We ran r2SCAN+rVV10 on InMoO6 (P2) and found that its formation enthalpy is -1.58 eV per atom. When Ba₂TiVO₆ (I4₁/amd) is calculated with r²SCAN, the mass density is 6.21 g/cm³, the signed distance to the hull of all other phases (positive above) is 45 meV per atom and the cohesive energy is 6.22 eV per atom.